DFT results

According to r2SCAN, Pd(Fe)⁰ (next to 10 Ni and 2 Pt) in Fe₃PtPdNi₇ [Pmm2, orthorhombic] (calculated in a cell of 48 atoms) has an electronic density of states near the Fermi level (within about 0.4 eV) of 0.637 states/eV per atom, a spin polarization near EF of -56.41 %, a total magnetization of the cell of 59.22 Bohr magnetons and a maximum atom-resolved spin moment of 3.344 Bohr magnetons.

According to LDA, Zn substituting for Ga (next to 4 Cu, 9 Ga and 1 Sc) in ScCu5Ga7 [Cm] (1 in 14) has an electronic density of states near the Fermi level (within about 0.4 eV) of 0.264 states/eV per atom.

At the r2SCAN level, Y₃Sc₃IrTe₂ [P31m, trigonal] shows an electronic density of states near the Fermi level (within about 0.4 eV) of 0.915 states/eV per atom.

At the rev-vdW-DF2 level, CdPbAsSb [Cm] shows an electronic density of states near the Fermi level (within about 0.4 eV) of 0.196 states/eV per atom.

At the r2SCAN+SOC level, Ag(Ta) in B1 TaC (sublattice concentration 1/27) shows an electronic density of states near the Fermi level (within about 0.4 eV) of 0.274 states/eV per atom.

At the OFR2 level, a neutral Au vacancy in ZrAuInSn [Pmmm] (32-atom cell) shows an electronic density of states near the Fermi level (within about 0.4 eV) of 0.425 states/eV per atom.

At the HISS level, In(Sn)⁰ in Rh₆In₃B₂Sn₂ [P6̄2m, hexagonal] (calculated in a cell of 26 atoms) shows an electronic density of states near the Fermi level (within about 0.4 eV) of 0.282 states/eV per atom.

According to HSE12s, La₃Sn₄Bi [I4/mcm, tetragonal] has an electronic density of states near the Fermi level (within about 0.4 eV) of 0.473 states/eV per atom.